| Crystal | Symmetry | Case | Theory | Remark | Result | observed |
|---|---|---|---|---|---|---|
| cadmium germanium diarsenide | Aem2 | - | DFT-LDA | doubtful: it includes the strain energy of another functional's geometry | ΔE_f -0.01 eV per atom | CdGeAs2 (I-42d): formation enthalpy = -64.8 kJ/mol |
| Pb₂AsI | Amm2 | at 1 GPa | rev-vdW-DF2 | - | calculated E_g^dir 0.386 eV | - |